CoNi$_3$Pt$_2$ (P2/m), (001) facet, slab: large; DFT (r2SCAN); E$_{ads}$(O) from r2SCAN 1.01 eV
Co$_2$Pd$_2$Pt (P4/mmm), (001) facet; DFT (r2SCAN); E$_{ads}$(O) from r2SCAN 1.41 eV
Co6GeSi (R-3m), (11-20) surface; DFT (r2SCAN); E$_{ads}$(O) from r2SCAN -0.24 eV
Os3Ir7Al11 (Cmmm), (100) surface, slab: large; DFT (r2SCAN); E$_{ads}$(O) from r2SCAN -0.98 eV
m-Ni$_4$B$_3$, slab: large; DFT (r2SCAN) (remark: −0.91 eV and −0.59 eV on other faces); E$_{ads}$(O) from r2SCAN -0.51 eV
Er2Pt9Ga3 (Cmcm), (110) surface; DFT (r2SCAN); E$_{ads}$(O) from r2SCAN 0.15 eV; r²SCAN adsorption energy of CO -1.73 eV; r2SCAN adsorption energy of O relative to that of CO 1.88 eV
ScGe2 (Cmcm), (010) surface, slab: large; DFT (r2SCAN); E$_{ads}$(O) from r2SCAN -1.39 eV
Li$_6$Ta$_7$N$_{14}$ (R$\bar{3}$), (0001) facet, slab: large; DFT (r2SCAN); E$_{ads}$(O) from r2SCAN 1.13 eV
B27 FeB, (210) facet, slab: large; DFT (r2SCAN); E$_{ads}$(O) from r2SCAN -0.73 eV
orthorhombic Fe$_3$B, (011) facet, slab: large; DFT (r2SCAN); E$_{ads}$(O) from r2SCAN -0.88 eV
Co$_5$Ge (Cmme), (001) facet, slab: large; DFT (r2SCAN); E$_{ads}$(O) from r2SCAN 0.47 eV
CoPdPt (P3m1), (0001) surface, slab: large; DFT (r2SCAN); E$_{ads}$(O) from r2SCAN 1.96 eV
TiAuGa2 (P4/mmm), (111) surface; DFT (r2SCAN); E$_{ads}$(O) from r2SCAN -1.26 eV
PdAg2 (I4/mmm), (001) surface, slab: large; DFT (r2SCAN); E$_{ads}$(O) from r2SCAN 1.95 eV; r²SCAN adsorption energy of OH 0.31 eV; r2SCAN adsorption energy of O relative to that of OH 1.64 eV
Pt2FeAl (P4/mmm), (102) surface; DFT (r2SCAN); E$_{ads}$(O) from r2SCAN -0.27 eV; E$_{ads}$(C) from r2SCAN 2.70 eV; r2SCAN adsorption energy of C relative to that of O 2.97 eV
Co8Ir15Zn9 (P3m1), (0001) surface; DFT (r2SCAN); E$_{ads}$(O) from r2SCAN -0.09 eV; E$_{ads}$(N) from r2SCAN -1.08 eV; r2SCAN adsorption energy of N relative to that of O -0.99 eV
MnNi$_2$CdSb$_2$ (I$\bar{4}$2d), (101) facet; DFT (r2SCAN); E$_{ads}$(O) from r2SCAN 0.10 eV
Pd$_2$PtS (Cmcm), (112) facet, slab: large; DFT (r2SCAN); E$_{ads}$(O) from r2SCAN 1.30 eV; r²SCAN adsorption energy of OH -0.26 eV; r2SCAN adsorption energy of O relative to that of OH 1.56 eV
Rh$_2$FeGa (P4/mmm), (100) facet; DFT (r2SCAN); E$_{ads}$(O) from r2SCAN -0.64 eV
Co15Ge2Si3 (I4/mmm), (1110) surface; DFT (r2SCAN); E$_{ads}$(O) from r2SCAN -0.12 eV
Na$_4$Bi$_2$S (I4/mmm), (101) facet; DFT (r2SCAN); E$_{ads}$(O) from r2SCAN -0.15 eV; r²SCAN adsorption energy of CO -0.26 eV; r2SCAN adsorption energy of O relative to that of CO 0.11 eV
Co$_5$Ga (C2/m), (11$\bar{2}$) facet; DFT (r2SCAN); E$_{ads}$(O) from r2SCAN -0.33 eV
HfGe (Pnma), (210) facet, slab: large; DFT (r2SCAN); E$_{ads}$(O) from r2SCAN -1.14 eV
Co4IrPt4 (Cmcm), (001) surface, slab: large; DFT (r2SCAN); E$_{ads}$(O) from r2SCAN 1.26 eV